First-principles data

Calculations on Ag2Cs3Br7 [I4/mmm] with r²SCAN+rVV10 yield an average Bader volume of Cs of 37.8 Å3, an average Bader volume of Ag of 17.0 Å3 and an average Bader volume of Br of 35.8 Å3.
Calculations on Gd2Si2O7 [C2/m] with DFT-r2SCAN yield an average partial charge on gadolinium by Bader partitioning of 2.24 e, an average partial charge on silicon by Bader partitioning of 3.33 e and an average partial charge on oxygen by Bader partitioning of -1.59 e.
With r²SCAN+rVV10, we obtain for NaMgPSO3·9H2O [P2_1] an electron occupation of the 1s subshell per hydrogen atom of 0.4, an occupied H 1s band centre relative to the VBM of -7.29 eV, an electron occupation of the 3p subshell per phosphorus atom of 1.2, an occupied P 3p band centre relative to the VBM of -4.64 eV, an electron occupation of the 2p subshell per oxygen atom of 5.1 and an occupied O 2p band centre relative to the VBM of -3.93 eV.
Calculations on HgIn4I2Br2 [C2/m] with r²SCAN+rVV10 yield a conduction-band effective mass of 0.42 mₑ.